AgZn2GaS4 [I-42m], (100) surface, 13.7 Å film by r2SCAN meta-GGA => surface energy per unit area 0.8 J/m2
rhombohedral W4C3 [R-3m, rhombohedral], neutral C self-interstitial, 28-atom cell, C-rich growth conditions by DFT (PBEsol) => formation energy 0.2 eV